DFT results

| compound | symmetry | case | method | remark | ΔE with respect to the FM-initialized state [meV per V atom] |
|---|---|---|---|---|---|
| VPt3Se4Te4 | P3m1, trigonal | spin polarization neglected | vdW-DF2 | doubtful: it includes the strain energy of another functional's geometry | 300.4 |
| VSnPtSe6 | Cm, monoclinic | spin polarization neglected | LDA | doubtful: it includes the strain energy of another functional's geometry | 46.46 |